DFT results

Pb2Sn2Se2STe (Pmmm, no. 47)
functional: LDA
remark: doubtful: it includes the strain energy of another functional's geometry
mixing energy relative to Pb2Sn2Se3Te and Pb2Sn2S3Te in the Pmmm structure: 0.365 meV atom⁻¹